Simulation summary

crystal	symmetry	case	method	remark	result
potassium hexachlorocadmate	No. 167	neutral Cd on the K site (8-fold site), 44-atom host supercell	r2SCAN meta-GGA	-	mean outward shift of the defect site's first shell of neighbours -0.017 Å; largest shift of a host atom 0.108 Å
tetragonal scheelite lutetium niobate	-	(001)-oriented surface, thickness t = 8.1 Å	HISS	-	electron affinity 3.02 eV
Au₃Sn₃Bi₂Sb	No. 1	-	HSE06 hybrid DFT	-	density of states within about 0.4 eV of the Fermi level 0.379 states/eV per atom
Sr₃ZnIn	No. 63	(001)-oriented surface, thickness t = 5.6 Å	r2SCAN+D3(BJ)-ATM+SOC	doubtful: it includes the strain energy of another functional's geometry	surface energy 0.58 J/m2
Rh₃Pd	No. 139	(100)-oriented surface, thickness t = 3.8 Å	DFT (PBEsol)	-	work function 5.27 eV
MgSc2Fe	P4/mmm	-	r2SCAN meta-GGA	-	volume 19.3 Å³/atom
PuOF	P4/nmm	(100) surface, 7.8 Å film	DFT (PBEsol)	-	surface energy 0.88 J/m2
Cs₂ZrCl₄Br₂	No. 12	-	DFT (PBEsol)	-	calculated smallest direct gap 3.233 eV
Ti5Se8	C2/m	-	HSE06 hybrid DFT	-	density of states within about 0.4 eV of the Fermi level 0.435 states/eV per atom
Ag₂SbS₃	No. 44	(010)-oriented surface, thickness t = 11.8 Å	MGGAC	doubtful: the cell's symmetry or starting geometry may have kept it from a lower structure	density of states within about 0.2 eV of the Fermi level 0.146 states/eV per atom
SrCaAuAl	No. 38	neutral native Ca interstitial, 24-atom host supercell	HSE06 hybrid DFT	-	density of states within about 0.4 eV of the Fermi level 0.469 states/eV per atom
Mg₂Zn₃Al₂	No. 12	(110)-oriented surface, thickness t = 11.1 Å	PBEsol+D3(BJ)	-	work function 3.68 eV
Nd2Pt2O7	Fd-3m	-	HSE06 hybrid DFT	-	calculated widest gap near the Fermi level 2.702 eV; calculated gap between filled and empty levels 2.702 eV; largest spin moment on one atom 2.827 μB
S₄O₁₅I₂	No. 1	I-site Se (site 1 of 2), 25% Se-doped	r2SCAN+D3(BJ)	-	lattice constant a 5.364 Å; lattice constant b 6.665 Å; lattice constant c 8.959 Å; mean distance from the doped site to its 4 nearest neighbours 2.107 Å; change in volume per atom -1.290 %
Y₆ZnTe₃S₂	No. 12	-	HSE06 hybrid DFT	-	density of states within about 0.4 eV of the Fermi level 0.330 states/eV per atom
Sr₄Mg₃Al	No. 123	-	BEEF-vdW	-	density of states within about 0.4 eV of the Fermi level 0.792 states/eV per atom